DFT results

Q: What does DFT (PBEsol) give for HfZr2CN2 (110) [I4/mmm] (9.1 Å thin film)?
A: The surface energy is 1.69 J/m².

Q: What does DD-r2SCANH give for yttrium replacing barium in NaBaCoH6 [F-43m] (on 1 of 4 sublattice sites) (remark: doubtful: differences from other cells or methods may come from unequal k-meshes, smearings or other settings)?
A: The theoretical widest gap near the Fermi level is 4.841 eV, the net spin moment of the cell is 0.250 μB and the largest spin moment on one atom is 0.064 μB.

Task: estimate the r2SCAN meta-GGA result for CdAlAsSe (11-20) [R3m] (6.2 Å thin film).
Answer: electron affinity 4.24 eV

Task: estimate the HSE06 hybrid DFT result for CeNiAl3Si [Cm] (remark: doubtful: the average over energy may be far from the value at the Fermi level itself, and can even change the other way).
Answer: density of states within about 0.4 eV of the Fermi level 0.551 states/eV per atom

Task: estimate the DFT (PBEsol) result for a (010) film of BaMgF4 (about 7 Å thick, with H for the outermost F).
Answer: height between the outermost atoms 5.173 Å and distance from a replaced site to the nearest atom of the rest of the film 1.870 Å

Task: estimate the r2SCAN+rVV10 result for YbNi4As2 (001) [P42/mnm] (5.5 Å thin film).
Answer: density of states within about 0.2 eV of the Fermi level 1.270 states/eV per atom

Task: estimate the TM result for a two-dimensional (2D) nanosheet of Zr3TiTe8 [R-3m] (N = 3 layers) (remark: doubtful).
Answer: density of states within about 0.2 eV of the Fermi level 0.259 states/eV per atom

Q: What does DFT (PBEsol) give for Sc2In2AlGa2N7 [Cm] (remark: doubtful: the cell and its end members may not have kept one structure)?
A: The energy of mixing from Sc2In2Ga3N7 and Sc2In2Al3N7 in the Cm structure is 2.261 meV/atom.

Task: estimate the AM05 result for gallium replacing silicon (site 1 of 2) in keatite (SiO2) (on 1 of 12 sublattice sites) (remark: doubtful: it includes the strain energy of another functional's geometry).
Answer: substitution energy 5.25 eV

Q: What does HSE06 hybrid DFT give for Pt2Pd6AsP [Cm]?
A: The theoretical band gap is 0.00 eV.

Q: What does r2SCAN meta-GGA give for BaAuIn3 [Fmm2]?
A: The lattice constant a is 6.782 Å, the lattice constant b is 6.802 Å, the lattice constant c is 12.08 Å, the density is 8.091 g/cm³, the mean distance to the nearest neighbour is 2.953 Å and the mean distance from Ba to its 16 nearest neighbours is 3.761 Å.

Q: What does HSE06 hybrid DFT give for Pd2Cu [I4/mmm]?
A: The theoretical band gap is 0.00 eV.